Relaxed structures from a DFT study of B on C's site next to Ga on Si's site in SiC (P63mc)

They can include metastable forms and reference structures, such as a clean host or a free molecule. Learned potentials proposed many of the starting structures, and made any amorphous part.

A periodic cell (BC199GaSi199), relaxed in HSE06:
400
Lattice="15.3638 0 0 -7.6819 13.3055 0 0 0 20.1123" pbc="T T T"
Si 6.149 0.003 -0.002
Si 9.215 0.003 -0.002
Si 7.682 7.992 -0.001
Si -3.071 10.647 0
Si 0 10.645 -0.001
Si 3.071 10.647 0
C 1.64 2.682 1.829
C 13.724 2.681 1.829
B 7.682 13.031 1.783
C 3.127 0.005 1.89
C 6.161 0.001 1.885
C 9.203 0.001 1.885
C 12.237 0.005 1.89
C 4.636 2.666 1.882
C 7.682 2.666 1.884
C 10.728 2.666 1.883
C 0 5.307 1.883
C 3.086 5.329 1.879
C 6.15 5.329 1.883
C 9.214 5.329 1.883
C 12.278 5.329 1.879
C -4.608 7.982 1.884
C -1.534 7.977 1.885
C 1.534 7.977 1.885
C 4.608 7.982 1.884
C 7.682 7.993 1.888
C -6.135 10.63 1.886
C -3.065 10.642 1.888
C 0 10.641 1.886
C 3.064 10.642 1.888
C 6.135 10.629 1.886
Si 3.109 1.779 2.513
Si 6.157 1.776 2.513
Si 9.207 1.776 2.513
Si 12.255 1.779 2.513
Si -1.555 4.436 2.507
Si 1.555 4.436 2.507
Si 4.62 4.436 2.512
Si 7.682 4.439 2.513
Si 10.744 4.436 2.512
Si -3.072 7.096 2.515
Si 0 7.086 2.513
Si 3.072 7.096 2.515
Si 6.147 7.1 2.515
Si 9.216 7.1 2.515
Si -4.594 9.75 2.521
Si 4.594 9.75 2.521
Si -1.532 9.751 2.515
Si 1.532 9.751 2.515
Si 7.682 9.766 2.525
Si -3.043 12.419 2.518
Si 0 12.416 2.515
Si 3.043 12.419 2.518
Ga 0 1.948 2.58
Si -6.042 12.409 2.575
Si 6.042 12.409 2.575
C 3.08 1.769 4.41
C 6.149 1.772 4.407
C 9.215 1.772 4.407
C 12.284 1.769 4.41
C -1.538 4.42 4.403
C 1.538 4.42 4.403
C 4.612 4.434 4.405
C 7.682 4.435 4.406
C 10.752 4.434 4.405
C -3.071 7.09 4.406
C 0 7.086 4.405
C 3.071 7.09 4.406
C 6.146 7.097 4.407
C 9.218 7.097 4.407
C -4.604 9.751 4.411
C -1.534 9.751 4.407
C 1.534 9.751 4.407
C 4.604 9.751 4.411
C 7.682 9.763 4.415
C -3.064 12.414 4.411
C 0 12.414 4.408
C 3.064 12.414 4.411
C 0 1.754 4.519
C -6.119 12.408 4.451
C 6.119 12.408 4.451
Si 3.089 -0.001 5.049
Si 6.15 -0.001 5.032
Si 9.214 -0.001 5.032
Si 12.275 -0.001 5.049
Si 4.613 2.66 5.03
Si 7.682 2.661 5.029
Si 10.751 2.66 5.03
Si 0 5.31 5.024
Si 3.073 5.314 5.027
Si 6.146 5.322 5.028
Si 9.217 5.322 5.028
Si 12.291 5.314 5.027
Si -4.607 7.978 5.03
Si -1.535 7.976 5.028
Si 1.535 7.976 5.028
Si 4.607 7.978 5.03
Si 7.682 7.984 5.03
Si -6.137 10.636 5.045
Si -3.068 10.641 5.031
Si 0 10.64 5.029
Si 3.068 10.641 5.031
Si 6.137 10.636 5.045
Si 1.547 2.648 5.053
Si 13.817 2.648 5.053
Si 7.682 13.286 5.05
C 3.08 0 6.929
C 6.147 -0.001 6.917
C 9.216 -0.001 6.917
C 12.283 0 6.929
C 1.545 2.659 6.934
C 4.612 2.66 6.917
C 7.682 2.661 6.915
C 10.752 2.66 6.917
C 13.819 2.659 6.934
C 0 5.315 6.911
C 3.073 5.318 6.914
C 6.146 5.321 6.914
C 9.218 5.321 6.914
C 12.291 5.318 6.914
C -4.608 7.98 6.915
C -1.536 7.979 6.913
C 1.536 7.979 6.913
C 4.608 7.98 6.915
C 7.682 7.981 6.916
C -3.071 10.641 6.917
C 0 10.642 6.915
C 3.071 10.641 6.917
C 6.143 10.636 6.927
C 9.22 10.636 6.927
C 7.682 13.289 6.935
Si 7.682 0.887 7.545
Si 0 3.544 7.548
Si 6.147 3.548 7.544
Si 9.217 3.548 7.544
Si -1.536 6.204 7.541
Si 1.536 6.204 7.541
Si 4.608 6.206 7.543
Si 7.682 6.208 7.543
Si 10.755 6.206 7.543
Si -3.071 8.867 7.543
Si 0 8.867 7.542
Si 3.071 8.867 7.543
Si 6.144 8.864 7.549
Si 9.22 8.864 7.549
Si -4.607 11.528 7.549
Si -1.535 11.53 7.544
Si 1.535 11.53 7.544
Si 4.606 11.528 7.549
Si 1.537 0.881 7.553
Si 4.614 0.888 7.551
Si 10.75 0.888 7.551
Si 13.826 0.881 7.553
Si 3.078 3.547 7.551
Si 12.286 3.547 7.551
Si 7.682 11.521 7.557
C 1.537 0.885 9.442
C 4.612 0.888 9.44
C 7.682 0.887 9.436
C 10.752 0.888 9.44
C 13.827 0.885 9.442
C 0 3.547 9.438
C 3.076 3.548 9.44
C 6.146 3.548 9.435
C 9.217 3.548 9.435
C 12.288 3.548 9.44
C -1.536 6.207 9.433
C 1.536 6.207 9.433
C 4.609 6.208 9.434
C 7.682 6.208 9.435
C 10.755 6.208 9.434
C -3.072 8.869 9.435
C 0 8.869 9.434
C 3.072 8.869 9.435
C 6.145 8.867 9.439
C 9.219 8.867 9.439
C -4.608 11.529 9.439
C -1.536 11.531 9.436
C 1.536 11.531 9.436
C 4.608 11.529 9.439
C 7.682 11.525 9.445
Si 3.075 -0.001 10.058
Si 6.147 0 10.057
Si 9.217 0 10.057
Si 12.289 -0.001 10.058
Si 1.538 2.66 10.057
Si 4.612 2.662 10.059
Si 7.682 2.662 10.056
Si 10.752 2.662 10.059
Si 13.826 2.66 10.057
Si -3.073 5.322 10.057
Si 0 5.321 10.055
Si 3.073 5.322 10.057
Si 6.146 5.322 10.056
Si 9.218 5.322 10.056
Si -4.608 7.981 10.057
Si -1.536 7.982 10.055
Si 1.536 7.982 10.055
Si 4.608 7.981 10.057
Si 7.682 7.981 10.058
Si -6.144 10.641 10.06
Si -3.071 10.643 10.057
Si 0 10.643 10.056
Si 3.071 10.643 10.057
Si 6.144 10.641 10.06
Si 7.682 13.302 10.059
C 0 0 11.943
C 3.074 0 11.942
C 6.147 0 11.942
C 9.217 0 11.942
C 12.289 0 11.942
C -1.537 2.662 11.941
C 1.537 2.662 11.941
C 4.611 2.662 11.943
C 7.682 2.662 11.941
C 10.753 2.662 11.943
C -3.073 5.324 11.941
C 0 5.324 11.939
C 3.073 5.324 11.941
C 6.146 5.324 11.941
C 9.218 5.324 11.941
C -4.609 7.983 11.942
C -1.536 7.984 11.941
C 1.536 7.984 11.941
C 4.609 7.983 11.942
C 7.682 7.983 11.943
C -6.144 10.644 11.944
C -3.072 10.644 11.941
C 0 10.644 11.942
C 3.071 10.644 11.941
C 6.144 10.644 11.944
Si 0 1.776 12.567
Si 3.074 1.775 12.568
Si 6.147 1.774 12.57
Si 9.217 1.774 12.57
Si 12.29 1.775 12.568
Si -1.537 4.438 12.567
Si 1.536 4.438 12.567
Si 4.61 4.437 12.569
Si 7.682 4.436 12.57
Si 10.754 4.437 12.569
Si -3.072 7.098 12.57
Si 0 7.097 12.569
Si 3.072 7.098 12.57
Si 6.145 7.097 12.57
Si 9.219 7.097 12.57
Si -4.608 9.757 12.57
Si -1.536 9.757 12.57
Si 1.536 9.757 12.57
Si 4.608 9.757 12.57
Si 7.682 9.758 12.57
Si -6.145 12.419 12.569
Si -3.071 12.418 12.569
Si 0 12.418 12.571
Si 3.071 12.418 12.569
Si 6.145 12.419 12.569
C 0 1.778 14.456
C 3.074 1.777 14.458
C 6.147 1.775 14.46
C 9.217 1.775 14.46
C 12.29 1.777 14.458
C -1.537 4.441 14.456
C 1.537 4.441 14.456
C 4.61 4.438 14.46
C 7.682 4.437 14.461
C 10.754 4.438 14.46
C -3.073 7.1 14.46
C 0 7.099 14.461
C 3.073 7.1 14.46
C 6.145 7.099 14.462
C 9.218 7.099 14.462
C -4.607 9.759 14.46
C -1.536 9.759 14.462
C 1.536 9.759 14.462
C 4.607 9.759 14.46
C 7.682 9.76 14.461
C -6.144 12.421 14.458
C -3.07 12.419 14.458
C 0 12.419 14.462
C 3.07 12.419 14.458
C 6.144 12.421 14.458
Si 0 0.004 15.074
Si 3.077 0.001 15.075
Si 6.147 0.001 15.082
Si 9.217 0.001 15.082
Si 12.287 0.001 15.075
Si -1.537 2.667 15.073
Si 1.537 2.667 15.073
Si 4.611 2.663 15.078
Si 7.682 2.663 15.081
Si 10.753 2.663 15.078
Si -3.073 5.327 15.078
Si 0 5.326 15.079
Si 3.073 5.327 15.078
Si 6.146 5.325 15.082
Si 9.218 5.325 15.082
Si -4.609 7.986 15.082
Si -1.536 7.986 15.083
Si 1.536 7.986 15.083
Si 4.609 7.986 15.082
Si 7.682 7.986 15.082
Si -6.143 10.647 15.077
Si -3.072 10.646 15.082
Si 0 10.646 15.083
Si 3.071 10.646 15.082
Si 6.143 10.647 15.077
C 0 0.007 16.959
C 3.08 0.001 16.956
C 6.147 0.002 16.968
C 9.217 0.002 16.968
C 12.284 0.001 16.956
C -1.54 2.672 16.953
C 1.539 2.672 16.953
C 4.613 2.664 16.962
C 7.682 2.664 16.966
C 10.75 2.664 16.962
C -3.075 5.33 16.962
C 0 5.326 16.965
C 3.075 5.33 16.962
C 6.147 5.327 16.967
C 9.217 5.327 16.967
C -4.61 7.988 16.968
C -1.536 7.986 16.969
C 1.536 7.986 16.969
C 4.609 7.988 16.968
C 7.682 7.989 16.969
C -6.141 10.648 16.961
C -3.072 10.647 16.969
C 0 10.646 16.97
C 3.072 10.647 16.969
C 6.141 10.648 16.961
Si 1.549 0.898 17.569
Si 4.612 0.891 17.594
Si 7.682 0.891 17.596
Si 10.752 0.891 17.594
Si 13.814 0.898 17.569
Si 0 3.551 17.589
Si 3.08 3.556 17.584
Si 6.147 3.552 17.594
Si 9.217 3.552 17.594
Si 12.284 3.556 17.584
Si -1.537 6.212 17.595
Si 1.537 6.212 17.595
Si 4.611 6.214 17.594
Si 7.682 6.215 17.597
Si 10.753 6.214 17.594
Si -3.072 8.874 17.597
Si 0 8.872 17.598
Si 3.072 8.874 17.597
Si 6.145 8.876 17.596
Si 9.219 8.876 17.596
Si -4.607 11.537 17.594
Si -1.536 11.534 17.598
Si 1.536 11.534 17.598
Si 4.607 11.537 17.594
Si 7.682 11.531 17.573
C 1.56 0.906 19.446
C 13.803 0.906 19.446
C 4.613 0.891 19.487
C 7.682 0.892 19.487
C 10.75 0.891 19.487
C 0 3.547 19.483
C 3.088 3.56 19.467
C 6.149 3.555 19.486
C 9.214 3.555 19.486
C 12.275 3.56 19.467
C -1.537 6.21 19.488
C 1.537 6.21 19.488
C 4.613 6.217 19.486
C 7.682 6.218 19.489
C 10.751 6.217 19.486
C -3.072 8.873 19.49
C 0 8.871 19.49
C 3.072 8.873 19.49
C 6.145 8.878 19.489
C 9.219 8.878 19.489
C -4.607 11.537 19.489
C -1.535 11.534 19.49
C 1.535 11.534 19.49
C 4.607 11.537 19.489
C 7.682 11.519 19.462
Si 0 0.037 19.997
Si 3.076 0.006 20.11
Si 12.288 0.006 20.11
Si 1.556 2.671 20.084
Si 4.615 2.667 20.107
Si 7.682 2.666 20.109
Si 10.748 2.667 20.107
Si 13.808 2.671 20.084
Si 0 5.318 20.107
Si 3.078 5.326 20.103
Si 6.147 5.328 20.109
Si 9.216 5.328 20.109
Si 12.285 5.326 20.103
Si -4.609 7.988 20.109
Si -1.536 7.983 20.11
Si 1.536 7.983 20.11
Si 4.609 7.988 20.109
Si -6.143 10.654 20.108
Si 6.143 10.654 20.108

A periodic cell (BC199GaSi199, charge -1, net moment 1 μB), relaxed in HSE06:
400
Lattice="15.3638 0 0 -7.6819 13.3055 0 0 0 20.1123" pbc="T T T"
Si 3.07 0.007 0.003
Si 6.146 0.003 0
Si 9.217 0.003 0
Si 12.294 0.007 0.003
Si 7.682 2.665 -0.002
Si 0 5.316 0
Si -4.611 7.987 -0.001
Si -1.537 7.982 0
Si 1.537 7.982 0
Si 4.61 7.987 -0.001
Si 7.682 7.991 0
Si -3.074 10.648 0.002
Si 0 10.645 0
Si 3.074 10.648 0.002
Si -6.149 10.654 0.002
Si 6.149 10.654 0.002
C 1.64 2.706 1.839
C 13.724 2.705 1.839
B 7.682 13.166 1.835
C 3.118 0.003 1.89
C 6.158 0 1.886
C 9.205 0 1.886
C 12.246 0.003 1.89
C 4.634 2.665 1.884
C 7.682 2.665 1.884
C 10.73 2.665 1.884
C 0 5.313 1.885
C 3.085 5.336 1.882
C 6.149 5.328 1.884
C 9.215 5.328 1.884
C 12.279 5.336 1.882
C -4.606 7.98 1.885
C -1.535 7.98 1.886
C 1.535 7.98 1.886
C 4.606 7.979 1.885
C 7.682 7.989 1.887
C -6.126 10.621 1.889
C -3.066 10.642 1.888
C 0 10.642 1.886
C 3.066 10.642 1.888
C 6.126 10.621 1.889
Si 3.093 1.781 2.507
Si 6.154 1.776 2.512
Si 9.21 1.776 2.512
Si 12.271 1.781 2.507
Ga 0 1.857 2.549
Si -1.554 4.431 2.504
Si 1.554 4.431 2.504
Si 4.615 4.437 2.51
Si 7.682 4.438 2.512
Si 10.749 4.437 2.51
Si -3.074 7.096 2.513
Si 0 7.086 2.512
Si 3.074 7.096 2.513
Si 6.146 7.1 2.513
Si 9.217 7.1 2.513
Si -4.601 9.748 2.516
Si 4.601 9.748 2.516
Si -1.534 9.753 2.514
Si 1.534 9.753 2.514
Si 7.682 9.769 2.517
Si -6.085 12.408 2.547
Si -3.055 12.421 2.515
Si 0 12.417 2.514
Si 3.054 12.421 2.515
Si 6.085 12.407 2.547
C 3.076 1.772 4.409
C 6.148 1.773 4.407
C 9.216 1.773 4.407
C 12.288 1.772 4.409
C -1.539 4.427 4.404
C 1.539 4.427 4.404
C 4.611 4.434 4.405
C 7.682 4.435 4.406
C 10.753 4.434 4.405
C -3.072 7.092 4.407
C 0 7.09 4.406
C 3.072 7.092 4.407
C 6.146 7.097 4.407
C 9.218 7.097 4.407
C -4.605 9.752 4.41
C -1.535 9.753 4.407
C 1.534 9.753 4.407
C 4.604 9.752 4.41
C 7.682 9.761 4.413
C -6.123 12.407 4.443
C -3.065 12.416 4.41
C 0 12.416 4.408
C 3.065 12.416 4.41
C 6.123 12.407 4.443
C 0 1.768 4.529
Si 3.08 -0.001 5.038
Si 6.147 -0.001 5.028
Si 9.216 -0.001 5.028
Si 12.284 -0.001 5.038
Si 1.536 2.651 5.047
Si 4.608 2.659 5.026
Si 7.682 2.661 5.027
Si 10.756 2.659 5.026
Si 13.828 2.651 5.047
Si 0 5.311 5.02
Si 3.07 5.316 5.025
Si 6.145 5.322 5.025
Si 9.218 5.322 5.025
Si 12.293 5.316 5.025
Si -4.607 7.98 5.028
Si -1.535 7.978 5.025
Si 1.535 7.978 5.025
Si 4.607 7.98 5.028
Si 7.682 7.987 5.027
Si -6.14 10.642 5.038
Si -3.071 10.643 5.027
Si 0 10.642 5.027
Si 3.07 10.643 5.027
Si 6.139 10.642 5.038
Si 7.682 13.297 5.037
C 3.079 0.001 6.925
C 6.147 0 6.916
C 9.217 0 6.917
C 12.285 0.001 6.925
C 1.547 2.663 6.935
C 4.612 2.661 6.916
C 7.682 2.661 6.915
C 10.752 2.661 6.916
C 13.816 2.663 6.935
C 0 5.318 6.912
C 3.074 5.32 6.915
C 6.146 5.322 6.914
C 9.218 5.322 6.914
C 12.29 5.32 6.915
C -4.609 7.981 6.915
C -1.536 7.981 6.914
C 1.536 7.981 6.914
C 4.609 7.98 6.916
C 7.682 7.981 6.916
C -3.072 10.643 6.916
C 0 10.643 6.915
C 3.071 10.643 6.916
C 6.144 10.637 6.925
C 9.22 10.637 6.925
C 7.682 13.291 6.933
Si 1.535 0.884 7.547
Si 4.611 0.888 7.546
Si 7.682 0.887 7.543
Si 10.753 0.888 7.546
Si 13.828 0.884 7.547
Si 0 3.544 7.545
Si 6.146 3.548 7.542
Si 9.218 3.548 7.542
Si -1.536 6.205 7.54
Si 1.536 6.205 7.54
Si 4.608 6.207 7.541
Si 7.682 6.208 7.541
Si 10.755 6.207 7.541
Si -3.072 8.868 7.541
Si 0 8.868 7.541
Si 3.072 8.868 7.541
Si 6.145 8.867 7.546
Si 9.219 8.867 7.546
Si -4.609 11.53 7.545
Si -1.536 11.531 7.542
Si 1.536 11.531 7.542
Si 4.609 11.53 7.545
Si 3.076 3.548 7.55
Si 12.287 3.548 7.55
Si 7.682 11.525 7.552
C 1.537 0.886 9.44
C 4.611 0.888 9.438
C 7.682 0.888 9.435
C 10.752 0.888 9.438
C 13.826 0.886 9.44
C 0 3.548 9.438
C 3.077 3.55 9.441
C 6.146 3.549 9.435
C 9.217 3.549 9.435
C 12.287 3.55 9.441
C -1.537 6.208 9.434
C 1.536 6.208 9.434
C 4.609 6.209 9.434
C 7.682 6.209 9.434
C 10.754 6.209 9.434
C -3.073 8.869 9.434
C 0 8.87 9.434
C 3.072 8.869 9.434
C 6.145 8.867 9.438
C 9.218 8.867 9.438
C -4.608 11.53 9.438
C -1.536 11.531 9.435
C 1.536 11.531 9.435
C 4.608 11.53 9.438
C 7.682 11.526 9.443
Si 3.074 0 10.056
Si 6.146 0 10.056
Si 9.217 0 10.056
Si 12.29 0 10.056
Si -1.538 2.661 10.056
Si 1.537 2.661 10.056
Si 4.611 2.662 10.058
Si 7.682 2.662 10.055
Si 10.752 2.662 10.058
Si -3.074 5.323 10.056
Si 0 5.321 10.054
Si 3.074 5.323 10.056
Si 6.146 5.322 10.055
Si 9.218 5.322 10.055
Si -4.609 7.982 10.055
Si -1.536 7.982 10.054
Si 1.536 7.982 10.054
Si 4.609 7.982 10.055
Si 7.682 7.982 10.057
Si -6.145 10.642 10.058
Si -3.072 10.644 10.055
Si 0 10.644 10.055
Si 3.072 10.644 10.055
Si 6.145 10.642 10.058
Si -7.682 13.303 10.057
C 0 0 11.942
C 3.074 0 11.942
C 6.147 0 11.941
C 9.217 0 11.941
C 12.289 0 11.942
C -1.537 2.662 11.941
C 1.537 2.662 11.941
C 4.611 2.662 11.943
C 7.682 2.662 11.941
C 10.753 2.662 11.943
C -3.073 5.324 11.941
C 0 5.324 11.94
C 3.073 5.324 11.941
C 6.146 5.323 11.941
C 9.218 5.323 11.941
C -4.609 7.984 11.941
C -1.536 7.984 11.94
C 1.536 7.984 11.94
C 4.609 7.984 11.941
C 7.682 7.983 11.942
C -6.145 10.644 11.943
C -3.072 10.644 11.94
C 0 10.644 11.941
C 3.071 10.644 11.941
C 6.144 10.644 11.943
Si 0 1.775 12.568
Si 3.073 1.775 12.569
Si 6.146 1.774 12.57
Si 9.217 1.774 12.57
Si 12.29 1.775 12.569
Si -1.536 4.437 12.568
Si 1.536 4.437 12.568
Si 4.609 4.437 12.57
Si 7.682 4.436 12.57
Si 10.754 4.437 12.57
Si -3.073 7.098 12.57
Si 0 7.097 12.57
Si 3.072 7.098 12.57
Si 6.145 7.097 12.57
Si 9.218 7.097 12.57
Si -4.608 9.758 12.569
Si -1.536 9.758 12.57
Si 1.536 9.758 12.57
Si 4.608 9.758 12.569
Si 7.682 9.758 12.57
Si -6.145 12.419 12.569
Si -3.072 12.418 12.569
Si 0 12.418 12.571
Si 3.071 12.418 12.569
Si 6.145 12.419 12.569
C 0 1.777 14.456
C 3.074 1.776 14.458
C 6.147 1.775 14.46
C 9.217 1.775 14.46
C 12.29 1.776 14.458
C -1.537 4.44 14.457
C 1.536 4.44 14.457
C 4.61 4.437 14.46
C 7.682 4.437 14.461
C 10.754 4.437 14.46
C -3.073 7.1 14.46
C 0 7.099 14.461
C 3.072 7.1 14.46
C 6.145 7.099 14.461
C 9.218 7.099 14.461
C -4.607 9.758 14.459
C -1.536 9.759 14.462
C 1.536 9.759 14.462
C 4.607 9.758 14.459
C 7.682 9.759 14.46
C -6.145 12.42 14.458
C -3.071 12.419 14.458
C 0 12.419 14.461
C 3.07 12.419 14.458
C 6.144 12.42 14.458
Si 0 0.003 15.079
Si 3.075 0.001 15.078
Si 6.146 0.001 15.083
Si 9.218 0.001 15.083
Si 12.288 0.001 15.078
Si -1.537 2.666 15.077
Si 1.536 2.666 15.077
Si 4.61 2.662 15.08
Si 7.682 2.662 15.083
Si 10.753 2.662 15.08
Si -3.073 5.326 15.081
Si 0 5.324 15.082
Si 3.073 5.326 15.081
Si 6.145 5.324 15.083
Si 9.218 5.324 15.083
Si -4.609 7.986 15.083
Si -1.536 7.985 15.084
Si 1.536 7.985 15.084
Si 4.609 7.986 15.083
Si 7.682 7.986 15.084
Si -6.143 10.646 15.079
Si -3.072 10.646 15.084
Si 0 10.646 15.085
Si 3.072 10.646 15.084
Si 6.143 10.646 15.079
C 0 0.004 16.959
C 3.078 0.001 16.958
C 6.146 0.002 16.968
C 9.217 0.002 16.968
C 12.285 0.001 16.958
C -1.539 2.67 16.956
C 1.538 2.67 16.956
C 4.612 2.663 16.962
C 7.682 2.663 16.966
C 10.751 2.663 16.962
C -3.074 5.328 16.963
C 0 5.325 16.966
C 3.074 5.328 16.963
C 6.146 5.326 16.967
C 9.217 5.326 16.967
C -4.609 7.987 16.968
C -1.537 7.986 16.969
C 1.536 7.986 16.969
C 4.609 7.987 16.968
C 7.682 7.987 16.968
C -6.141 10.646 16.959
C -3.072 10.647 16.969
C 0 10.646 16.97
C 3.072 10.647 16.969
C 6.141 10.646 16.959
Si 1.545 0.895 17.582
Si 4.609 0.89 17.597
Si 7.682 0.889 17.598
Si 10.754 0.89 17.597
Si 13.819 0.895 17.582
Si 0 3.549 17.597
Si 3.078 3.554 17.589
Si 6.146 3.551 17.597
Si 9.218 3.551 17.597
Si 12.286 3.554 17.589
Si -1.537 6.21 17.598
Si 1.536 6.21 17.598
Si 4.61 6.213 17.597
Si 7.682 6.214 17.598
Si 10.754 6.213 17.597
Si -3.073 8.873 17.6
Si 0 8.872 17.6
Si 3.073 8.873 17.6
Si 6.145 8.875 17.599
Si 9.218 8.875 17.599
Si -4.61 11.536 17.598
Si -1.537 11.534 17.6
Si 1.536 11.534 17.6
Si 4.61 11.536 17.598
Si 7.682 11.528 17.582
C 1.555 0.902 19.452
C 4.613 0.89 19.488
C 7.682 0.89 19.488
C 10.751 0.89 19.488
C 13.808 0.902 19.452
C 0 3.547 19.486
C 3.087 3.559 19.469
C 6.149 3.553 19.486
C 9.215 3.553 19.486
C 12.277 3.559 19.469
C -1.537 6.21 19.489
C 1.537 6.21 19.489
C 4.612 6.215 19.486
C 7.682 6.215 19.489
C 10.752 6.215 19.486
C -3.072 8.873 19.49
C 0 8.871 19.491
C 3.072 8.873 19.49
C 6.144 8.875 19.489
C 9.219 8.875 19.489
C -4.608 11.536 19.489
C -1.536 11.533 19.491
C 1.536 11.533 19.49
C 4.608 11.536 19.489
C 7.682 11.518 19.456
Si 0 0.017 20.046
Si 1.553 2.667 20.102
Si 4.612 2.666 20.109
Si 10.751 2.666 20.109
Si 13.81 2.667 20.102
Si 3.077 5.324 20.108
Si 6.147 5.327 20.11
Si 9.217 5.327 20.11
Si 12.286 5.324 20.108
